DFT results

monoclinic AgKMgO₄Si (#7) by r2SCAN meta-GGA => net spin moment 0.00 Bohr magnetons per atom
monoclinic Bi₁₄Mo₅O₃₆ (#5) by HSE06 hybrid DFT => computed VBM–CBM gap 3.80 eV
orthorhombic HN₂Re (#31) by r2SCAN+rVV10 => mass density 9.97 g cm⁻³, E_compound − E_competing phases -97 meV/atom, cohesive energy 5.26 eV per atom
Pd3Pt3BeTe2 (P-62m) by r2SCAN meta-GGA => average volume per atom 16.6 Å^3/atom
monoclinic Nb₂PtTe₄ (#12) by r2SCAN meta-GGA => shear modulus 29 GPa, Young's modulus 77 GPa
cubic AlBO₄Rb₂ (#216) by G₀W₀@r2SCAN => G0W0-corrected r2SCAN minimum direct band gap 7.82 eV, r2SCAN-based G0W0 direct–fundamental gap difference 0.01 eV
orthorhombic K₄S₂Se₂Si (#18) by r2SCAN+rVV10 => self-trapped hole (STH) binding energy 0.41 eV, single-particle level of the hole polaron measured from the VBM 1.29 eV
half-Heusler HfRhAs (F-43m), (210) surface by r2SCAN meta-GGA => surface energy σ 1.97 J m⁻²